Compound	Space group	Theory	Remark	Mixing enthalpy with respect to R-3m MgZr$_3$Ru$_4$ and R-3m MgZr$_3$Co$_4$ [meV per atom]
Mg2Zr6Co3Ru5	Pm	SOGGA	doubtful: it includes the strain energy of another functional's geometry	-17.21